compound, symmetry, system, theory, remark, "shortest Co–O bond length, q = +2 [angstrom]"
HfZrO4, Cmmm, interstitial Co, r2SCAN, this charge state isn't settled, 1.91